DFT results

With r2SCAN+rVV10//rev-vdW-DF2, we obtain for NH$_{2}$* on Ru(10-11) (supercell area of 0.93 nm²) an average formation energy per adsorbate with respect to NH$_{3}$ and H$_{2}$ gases, 1.1 adsorbates/nm² of -1.08 eV, an average formation energy per adsorbate with respect to NH$_{3}$ and H$_{2}$ gases, 4.3 adsorbates/nm² of -1.06 eV, an average formation energy per adsorbate with respect to NH$_{3}$ and H$_{2}$ gases, 7.6 adsorbates/nm² of -0.90 eV, an average formation energy per adsorbate with respect to NH$_{3}$ and H$_{2}$ gases, 9.7 adsorbates/nm² of -0.84 eV, an average formation energy per adsorbate with respect to NH$_{3}$ and H$_{2}$ gases, 10.8 adsorbates/nm² of -0.71 eV and an average formation energy per adsorbate with respect to NH$_{3}$ and H$_{2}$ gases, 11.9 adsorbates/nm² of -0.54 eV.

Calculations on a layer of atomic hydrogen adsorbed on the silicon-terminated (10-11) face of hexagonal MoSi$_{2}$ (supercell area of 1.07 nm²) with r2SCAN+rVV10//rev-vdW-DF2 (remark: not checked against measurements; the surface itself rearranges) yield a ΔE$_{f}$ per adsorbate at 23.4 nm^-2 vs. H$_{2}$(g), mean of -0.12 eV.

With RPBE//rev-vdW-DF2, we obtain for HCOO* on Mo(111) (supercell area of 1.2 nm²) (remark: the surface itself rearranges; a forced packing, past saturation) an E$_{f}$/adsorbate (mean) at 12.5 per nm², gas references H$_{2}$O, CH$_{4}$ and H$_{2}$ of 2.43 eV.

With rev-vdW-DF2, we obtain for Si-terminated C49-TiSi$_{2}$(021) (unit cell with a < c < b) with an adsorbed layer of OH (supercell area of 1.36 nm²) (remark: not checked against measurements; the surface itself rearranges; may be far too high, as forms that rebuild the surface were set aside) an average formation energy per adsorbate with respect to H$_{2}$O and H$_{2}$ gases, 13.3 adsorbates/nm² of -1.11 eV.

With rev-vdW-DF2, we obtain for Al(CH$_{3}$)* on Rh(211) (supercell area of 1.07 nm²) (remark: not checked against measurements; at best metastable in rev-vdW-DF2; a forced packing, past saturation) an average formation energy per adsorbate with respect to solid Al, CH$_{4}$ gas and H$_{2}$ gas, 12.2 adsorbates/nm² of -0.90 eV.

Calculations on an adlayer of acac on Si-terminated CoSi2(111) (1.12 nm² cell, acac: acetylacetonate) with rev-vdW-DF2 (remark: not checked against measurements) yield an E$_{f}$/adsorbate (mean) at 0.9 per nm², gas references CH$_{4}$, H$_{2}$O and H$_{2}$ of 4.32 eV, an E$_{f}$/adsorbate (mean) at 1.8 per nm², gas references CH$_{4}$, H$_{2}$O and H$_{2}$ of 4.32 eV and an E$_{f}$/adsorbate (mean) at 2.7 per nm², gas references CH$_{4}$, H$_{2}$O and H$_{2}$ of 4.41 eV.